First-principles data

HSE06 predicts that a neutral N interstitial in In3Ga2N5 [R3m] (30-atom cell) (remark: doubtful: the moment doesn't fit the electron count, so bands are partly filled on this k-mesh) has a calculated widest band gap in the vicinity of the Fermi level of 0.645 eV, a calculated gap between the highest occupied and lowest unoccupied levels of 0.000 eV, a M_tot per cell of 1.5 Bohr magnetons and a largest atomic spin magnetic moment of 0.509 Bohr magnetons. vdW-DF-cx gives a slab model of the (110) surface of WRh8 (slab thickness ca. 11 Å, Miller indices {100} in the underlying cubic lattice, Pt substitution at the outermost Rh positions) a work function φ of 5.29 eV. LDA predicts that CuI2Br [No. 11] has a formation energy per atom of -0.68 eV per atom. r2SCAN predicts that the neutral Sb vacancy (V_{Sb}) (next to 10 Ti) in Ti10CuSb5 [No. 5] (32 atoms/cell) has a mean outward relaxation of the nearest neighbours around the defect of -0.201 Å and a greatest distance moved by any host atom of 1.192 Å. PBEsol gives a substitutional S impurity at the Sb site (S_{Sb}) in Al2PSb [No. 122] (1 out of 10) (remark: doubtful) an energy of substitution of -0.59 eV. PBEsol gives the neutral Pt vacancy (V_{Pt}) (next to 4 Mn and 8 Pt) in MnCoPt6 [No. 123] (supercell size: 32 atoms, reference: pure elements) (remark: not the ground state) an E_f of 1.75 eV. LDA predicts that Pb4SeTe3 [No. 2] has a calculated energy band gap of 0.43 eV. HSE06 predicts that neutral Mo on the Cu site (Mo_{Cu}) in TiMoCu [No. 129] (supercell size: 24 atoms, reference: pure elements) (remark: doubtful: it includes the strain energy of another functional's geometry) has an E_f of 1.45 eV. r2SCAN predicts that the (001) face of CsBeF3 [No. 19] (t_film = 12.9 Å) has an IP of 7.60 eV. PET-OMat-S (machine-learned potential) predicts that Ca4FeNi2C5 [No. 12] (remark: not the ground state) has a formation energy per atom of -0.18 eV per atom. r2SCAN predicts that the neutral Cu vacancy (V_{Cu}) (site 1 of 3) in Y2AuCu4Ga3 [No. 115] (30 atoms/cell) has an electronic DOS in a window of about ±0.4 eV centered on the Fermi energy of 0.516 states/eV per atom. HSE06 predicts that SrScPO [Pmc21] has a calculated widest band gap in the vicinity of the Fermi level of 2.221 eV and a calculated gap between the highest occupied and lowest unoccupied levels of 2.221 eV. r2SCAN+rVV10 predicts that Fe2TlSnO6 [No. 146] has an electronic DOS in a window of about ±0.4 eV centered on the Fermi energy of 0.358 states/eV per atom, a near-EF spin polarization of -25.02 % and a largest atomic spin magnetic moment of 3.913 Bohr magnetons. PET-OMat-S (machine-learned potential) gives Cd3CoO4 [No. 221] (remark: not the ground state) a volume per atom of 12.9 Å³ per atom. v2-sregTM predicts that the (001) face of TaCo2B4 [No. 71] (t_film = 6.2 Å) has a work function φ of 5.07 eV. r2SCAN gives Ag4PtCu3 [C2/m] a formation energy per atom of 0.06 eV per atom. PET-OMat-S (machine-learned potential) predicts that the (100) face of Mg8Bi [No. 139] (t_film = 9.7 Å) has a surface energy γ of 0.64 J m⁻². r2SCAN+D3(BJ)-ATM predicts that the (100) face of SrPd2ZnAl [No. 119] (t_film = 8.3 Å) has a surface energy γ of 1.20 J m⁻². HISS predicts that the (100) face of Zr2PtGe2 [No. 127] (t_film = 6.5 Å) has a calculated energy band gap of 0.60 eV. mBEEF gives the (110) face of MgZr2Mo [No. 123] (t_film = 7.2 Å) an electronic DOS in a window of about ±0.2 eV centered on the Fermi energy of 1.123 states/eV per atom. HSE06 gives a substitutional Re impurity at the Nb site (Re_{Nb}) in monoclinic aluminum niobate (1 out of 6) a calculated widest band gap in the vicinity of the Fermi level of 2.392 eV, a calculated gap between the highest occupied and lowest unoccupied levels of 2.392 eV and a M_tot per cell of 2 Bohr magnetons. HISS+SOC gives the (101) surface of Ca4SnP [P4/mmm] (8.2 Å film) an electronic DOS in a window of about ±0.2 eV centered on the Fermi energy of 0.308 states/eV per atom. AM05 predicts that a substitutional Ga impurity at the Fe site (Ga_{Fe}) in Ba3Fe2InO9 [No. 164] (1 out of 4) has an electronic DOS in a window of about ±0.4 eV centered on the Fermi energy of 0.396 states/eV per atom, a near-EF spin polarization of -4.99 %, a M_tot per cell of 9.688 Bohr magnetons and a largest atomic spin magnetic moment of 2.390 Bohr magnetons. r2SCAN predicts that Co2CuAg4Al [No. 99] has a total magnetic moment per atom of 0.36 μB/atom.